Calculated properties

Within r²SCAN+rVV10, trigonal Ga₆Sn₂GeSe₉ in P31m, No. 157 is found to have an E_form of -0.55 eV per atom.
trigonal Sc₆HfTa₂C₆N₃ in P3̄1m, No. 162 was studied in r2SCAN, where its atomic volume equals 11.8 A^3/atom.